When corundum-type chromia is calculated with HSE, the calculated E$_{g}$ is 4.50 eV. As measured, Cr2O3 (R-3c) has a band gap of 3.5 eV (eskolaite).
We ran MS2 on tantalum arsenide (TaAs) (I4$_{1}$md, No. 109) ((001) in-plane biaxial strain of +1%, no out-of-plane cell relaxation) and found that its calculated E$_{g}$ is 0.00 eV.
We ran PBE+D3(BJ) on GaAlAsSb (R3m) and found that its calculated E$_{g}$ is 0.00 eV.
When w-aluminum nitride is calculated with GW (G0W0@PBE), the calculated E$_{g}$ is 5.50 eV. In the lab, it shows a band gap of 6.1 eV (direct).
We ran PBEsol+D3(BJ) on antimony trisulfide (Sb$_{2}$S$_{3}$) (C2/m, No. 12) (-1.5% uniaxial deformation along [100]) and found that its calculated E$_{g}$ is 0.71 eV. In the lab, unstrained Sb2S3 (stibnite, Pnma) shows a band gap of 1.72 eV.
When MoWN$_{2}$ (P3m1, No. 156) ((11-20) biaxial strain, ε = +1.5%) is calculated with TPSS, the calculated E$_{g}$ is 0.00 eV.
When PbSnO$_{2}$ (P4mm, No. 99) ((001) biaxial strain, ε = -3%) is calculated with PBE+D3(BJ), the calculated E$_{g}$ is 0.23 eV.
We ran GGA-PBEsol on GaScYN$_{3}$ (P3m1, No. 156) (+2% uniaxial deformation along [11-20], cell otherwise fixed) and found that its calculated E$_{g}$ is 0.72 eV.
We ran PBE0@PBE on 14H-SiC (P3m1) and found that its calculated E$_{g}$ is 3.39 eV. In the lab, SiC (6H) shows a band gap of 3.0 eV (approximate value).
We ran r²SCAN on lanthanum arsenide (LaAs) (Fm-3m, No. 225) (using the LaP cell parameters) and found that its calculated E$_{g}$ is 0.00 eV.
When BiBa$_{3}$Na$_{3}$P$_{2}$ (P-6, No. 174) is calculated with PBE+D3(BJ), the calculated E$_{g}$ is 0.50 eV.
We ran HSE on Si$_{3}$GeSn$_{2}$ (Imm2, No. 44) (remark: doubtful: the step to a band edge, which was taken from another method's bands, may not hold here) and found that its calculated E$_{g}$ is 0.82 eV.
When V$_{2}$HgCdO$_{7}$ (C2, No. 5) is calculated with r2SCANh, the calculated E$_{g}$ is 3.13 eV.
When cubic perovskite lead zirconate is calculated with SCAN, the calculated E$_{g}$ is 2.66 eV.
We ran r2SCANh on ZnCdCu2F8 (Cccm) and found that its calculated E$_{g}$ is 3.77 eV.
We ran GW (G0W0@PBEsol) on KCsCl$_{2}$ (R-3m, No. 166) (under 4 GPa pressure) and found that its calculated E$_{g}$ is 8.01 eV.
When GaAlBN3 (P3m1) is calculated with HSE06@PBE, the calculated E$_{g}$ is 4.19 eV.
We ran PBE+D3 on Ga$_{4}$AlAs$_{5}$ (R3m, No. 160) and found that its calculated E$_{g}$ is 0.43 eV. Measurements on Al0.2Ga0.8As (alloy, F-43m) find a band gap of 1.7 eV (film, host layers of quantum well solar cell).
We ran HSE on In$_{3}$Sc$_{2}$YN$_{6}$ (P4mm, No. 99) (P4mm-type order, 0% pairs of dissimilar atoms) and found that its calculated E$_{g}$ is 1.62 eV.
When SnGe3SSe3 (Pm) is calculated with DFT-LDA, the calculated E$_{g}$ is 0.35 eV.
We ran HSE06@PBE on SnSi$_{2}$O$_{6}$ (C222, No. 21) (+3% uniaxial deformation along [010], cell otherwise fixed) and found that its calculated E$_{g}$ is 5.01 eV.
We ran GGA-PBEsol on double perovskite LiSr2ReO6 (Fm-3m) (+1% uniaxial strain along [111]) and found that its calculated E$_{g}$ is 1.77 eV.
When lonsdaleite (C) (P63/mmc) is calculated with DFT-LDA, the calculated E$_{g}$ is 3.07 eV. Experiment gives C (phase not stated) a band gap of 5.5 eV (293 K, insulating carbon).
When ScGe$_{2}$TaO$_{6}$ (Pmm2, No. 25) is calculated with GGA-PBEsol, the calculated E$_{g}$ is 1.56 eV.